{"formula": "Ca5TeSe4", "sg": "I4/m", "case": "(110) surface, ending in CaSe over CaSe and CaSe, from the bulk band edges", "xc": "r2SCAN+rVV10", "EA [eV]": 2.52}